* PbCaTi$_{2}$O$_{6}$ (P4/mmm): r²SCAN (remark: doubtful) electron effective mass m* 0.66 m_0
* SnZnS$_{2}$ (P$\bar{6}$m2): rVV10 electron effective mass m* 0.63 m_0
* YGa$_{2}$N$_{3}$ (P3m1): GGA-PBE electron effective mass m* 0.15 m_0
* AgAsBr$_{4}$ (C2/m): PBE+D3 electron effective mass m* 0.56 m_0
* YAlInN3 (P3m1): PBE+rVV10L electron effective mass m* 0.43 m_0
* MgAl2H8, sheet, +0.5% biaxial strain in its plane: GGA-PBEsol electron effective mass m* 0.39 m_0
* PbAl2HfO6 (P4/mmm): r²SCAN electron effective mass m* 0.55 m_0
* Ba$_{4}$GaTaO$_{8}$ (C2/m): GGA-PBE (remark: doubtful) electron effective mass m* 1.40 m_0
* cinnabar mercuric telluride: DFT-LDA electron effective mass m* 0.29 m_0; vs measured: HgTe (phase not stated): electron mass 0.03 m_e (bulk, approximate value)
* CaCuV$_{4}$O$_{12}$ (P$\bar{1}$), biaxial ε$_{∥}$ = +1.5%, (001) plane: GGA-PBE (remark: doubtful) electron effective mass m* 9.11 m_0
* CsYHgSe3 (Cmcm), +1% biaxial strain in the (001) plane: DFT-LDA electron effective mass m* 0.20 m_0
* MgO (magnesia): GGA-PBEsol electron effective mass m* 0.34 m_0
* MgGa2S2Se2 (C2): GGA-PBE electron effective mass m* 0.21 m_0
* WMoS4 (P-6m2), +1.2% biaxial strain in the (0001) plane: r²SCAN electron effective mass m* 0.65 m_0
* Ba$_{2}$ZrTiO$_{6}$ (P4/mmm): r²SCAN (remark: doubtful) electron effective mass m* 0.73 m_0
* TiSi$_{2}$O$_{6}$ (C2), +1% axial strain in the [010] direction: r²SCAN (remark: doubtful) electron effective mass m* 5.94 m_0
* LuF$_{3}$ (lutetium trifluoride) (P$\bar{3}$c1), +3.6% axial strain in the [0001] direction: GGA-PBEsol (remark: doubtful) electron effective mass m* 0.53 m_0
* LaHO$_{2}$ (P2$_{1}$/m), -4.5% (001) biaxial strain, out-of-plane dimension fixed: r²SCAN electron effective mass m* 0.79 m_0
* MgZnHf$_{2}$O$_{6}$ (R3): DFT-LDA (remark: doubtful) electron effective mass m* 1.57 m_0
* AgBiCl$_{4}$, atomically thin sheet: GGA-PBE electron effective mass m* 0.55 m_0
* LaYV$_{2}$O$_{8}$ (I$\bar{4}$m2): GGA-PBE electron effective mass m* 1.16 m_0
* Li2HfTeO6 (R3): revTPSS electron effective mass m* 0.81 m_0
* Cd$_{5}$Se$_{4}$Te (I$\bar{4}$m2): r²SCAN electron effective mass m* 0.08 m_0
* Li$_{5}$AsO (F$\bar{4}$3m): r²SCAN electron effective mass m* 0.17 m_0